DFT results

ordered AlZrSe1.5S1.5 in Pm, No. 6 | MACE-MPA-0 (machine-learned potential) | volume 21.4 Å³/atom
n-butane (C4H10), external pressure of 2 GPa | HSE06+BSE | binding energy of the lowest direct exciton 1.710 eV | energy of the lowest bright exciton 7.795 eV | refractive index at 589 nm with excitons 1.682
BGa3P4 in Amm2, No. 38 | PBEsol | volume 17.8 Å³/atom
Ba6LiMg in I4/mmm, No. 139 | r2SCAN | volume 55.0 Å³/atom
BiAs7Te12 in Pm | r2SCAN+D3(BJ) (remark: doubtful) | calculated smallest direct gap 0.551 eV
Si4Zr5 in R-3m, No. 166, (0001)-plane biaxial strain: +1.5% | r2SCAN | volume 20.5 Å³/atom
Cd6S2SeTe3 in Cm, No. 8, (001)-plane biaxial strain: +2% | HSE06 | calculated band gap 1.26 eV
C2H4FNS in P-1, No. 2 | HSE06+D3(BJ) | calculated smallest direct gap 4.129 eV
C6H5BrN2 in P-1, at 1 GPa | HISS+SOC (remark: doubtful) | mean electron mass 5.18 m_e
Co2ScSn in P4/mmm, No. 123, P4/mmm configuration, 67% heteroatomic pairs | HSE12s | calculated band gap 0.00 eV
B4 magnesium selenide, -2.25% strain applied along the [11-20] axis | r2SCAN | hole mass (harmonic mean over directions) 0.717 m_e | energy relative to the unstrained cell 2.149 meV/atom | uniaxial stress, positive in tension -1.164 GPa
wurtzite CdS in P63mc, +0.5% uniaxial strain along [1-100] | PBEsol+D3(BJ) | calculated band gap 0.96 eV; vs lab value: unstrained CdS (P63mc): band gap 2.4 eV (295 K)